According to PET-MAD-S 1.6 (machine-learned potential), HgS2Te2Zn3 [P3m1] (-2% biaxial strain in the (0001) plane) has a strain energy of 6.889 meV/atom and a mean in-plane stress (negative in compression) of -2.200 GPa.
At the HSE level, olivine FeLiO4P (remark: not the ground state) shows a computed band-gap energy of 4.06 eV.